DFT results

Task: estimate the rev-vdW-DF2 result for tetragonal Al1 Cu1 Pd1 Zn1 (P4mm, no. 99).
Answer: density of states within about 0.4 eV of the Fermi level 0.273 states/eV per atom

Q: What does r2SCAN+D3(BJ)-ATM give for the point defect Y_Sc in a sheet of scandium iodide (1 in 8)?
A: The substitution energy is -0.7 eV.